formula & space group & case & method & remark & result \\
\hline
α-quartz silica & P3$_{2}$21 & defect pair of a C substitutional on O and a B substitutional on Si (C$_\text{O}$–B$_\text{Si}$), in its lowest form at each charge & DD-r2SCAN & the supercell may bias an open shell's anisotropy; not checked against measurements & lowest eigenvalue of the elastic dipole tensor in charge state 0 (positive for lattice expansion) -15.1 eV; median of the three elastic dipole tensor eigenvalues for the defect with charge 0 (positive when the crystal tends to expand) -0.9 eV; largest principal value of the elastic dipole tensor in charge state 0 (positive for lattice expansion) 10.2 eV \\
interstitial H in loosely packed, low-density amorphous InGaZnO$_{4}$ (5.53 g/cm³) & - & charge -1, as a hydroxyl whose O is bonded to Zn at 2.05 Å, In at 2.14 Å, with the next O 1.96 Å from H & r2SCAN & a learned potential made the glass; this method's wavenumbers just missed their lab check & ω(O-H), harmonic stretch 3570 cm⁻¹; O–H bond distance 0.973 Å; net Bader charge of H 0.60 e \\